Formula	System	Theory	Remark	Result
the gas-phase dissociative electron attachment e⁻ + Se(SiH3)Cl → SeCl⁻ + SiH3	-	PBE0-D3(BJ)//ωB97X-D3(BJ)	not checked against measurements	thermodynamic energy threshold E$_{thr}$ at 0 K 0.59 eV
underdense amorphous InGaZnO$_{4}$ of density 4.75 g/cm³	O atom (bonded to 2 Ga and 1 Zn; 3.17 Å from the defect) at an O vacancy holding two H (charge +2; as one H on metal and a hydroxyl; the missing O was bonded to 1 In, 1 Ga and 1 Zn; nearest metals Ga at 1.8 Å, In at 2.1 Å, Zn at 2.6 Å, Ga at 3.1 Å and Zn at 3.8 Å)	r2SCAN	not checked against measurements; a learned potential made the glass; without the cell's charged background, about 0.2 eV higher per unit of positive charge; with the core hole its sign may differ	initial-state O 1s core-level binding energy shift relative to the O average in the defect-free film 0.23 eV; initial-state O 1s core-level binding energy shift relative to the same atom in the defect-free structure -0.01 eV